| Formula | Symmetry | Theory | ΔE<sub>f</sub> [eV atom⁻¹] |
|---|---|---|---|
| rhombohedral Mn<sub>6</sub>FeRu | R-3m, No. 166 | r²SCAN | -0.01 |